[HSE06 on r2SCAN geometries] underdense amorphous InGaZnO4 of density 5.24 g/cm³, O atom (neighbours Ga at 1.85 Å (which has 4 O), Ga at 1.93 Å (5 O), Zn at 2.12 Å (4 O), In at 2.25 Å (6 O); 3.6 Å from the defect) at an O vacancy (charge 0; the missing O was bonded to 2 In and 1 Ga; nearest metals In at 1.7 Å, In at 1.8 Å, Ga at 2.2 Å, Ga at 2.9 Å and In at 3.4 Å) (remark: such values missed their lab check; a learned potential made the glass; the sign means little, as η is near 1): ¹⁷O C_Q = 3.02 MHz, quadrupole asymmetry parameter η = 0.97
[DFT (r2SCAN)] amorphous In-Ga-Zn oxide (In:Ga:Zn = 1:2:1), O atom (bonded to 2 Ga and 1 Zn; 3.95 Å from the defect) at an O vacancy (charge +2; the missing O was bonded to 1 In and 2 Ga; nearest metals In at 1.8 Å, Ga at 1.9 Å, Ga at 2.2 Å, Ga at 3.5 Å and Zn at 3.7 Å) (remark: such values missed their lab check; a learned potential made the glass; includes a lasting rearrangement of the glass): ¹⁷O C_Q = 3.24 MHz, quadrupole asymmetry parameter η = 0.16
[HSE06 on r2SCAN geometries] indium gallium oxide (amorphous, 3 In per 1 Ga), O atom (bonded to 4 In; 3.95 Å from the defect) at interstitial H (charge +1; as a hydroxyl; nearest metals In at 2.6 Å, In at 2.7 Å, In at 2.8 Å, Ga at 2.9 Å and In at 3.5 Å) (remark: such values missed their lab check; a learned potential made the glass): ¹⁷O C_Q = -3.12 MHz
[DFT (r2SCAN)] amorphous In-Ga-Zn-O (In:Ga:Zn = 2:1:1), O atom (bonded to 2 In and 1 Ga; 3.13 Å from the defect) at an O vacancy (charge 0; the missing O was bonded to 1 In and 2 Ga; nearest metals In at 1.5 Å, Ga at 1.7 Å, Ga at 2.8 Å, Zn at 3.2 Å and Zn at 3.3 Å) (remark: such values missed their lab check; a learned potential made the glass): ¹⁷O C_Q = 5.86 MHz, quadrupole asymmetry parameter η = 0.43